Cu replacing Ru (Cu_Ru) (8-fold site) in Ru2RhCoAl4 (R3m) (on 1 of 8 sublattice sites) was studied in r2SCAN meta-GGA, where its DOS within ~0.4 eV of EF equals 0.264 states/eV per atom, its spin polarization near the Fermi level equals -8.88 % and its maximum spin magnetic moment on a single atom equals 1.141 μ_B.
ZrFe4Si2 (100) (P42/mnm) (thickness t = 3.4 Å) was studied in r2SCAN meta-GGA, where its total magnetic moment per atom equals 1.25 Bohr magnetons per atom.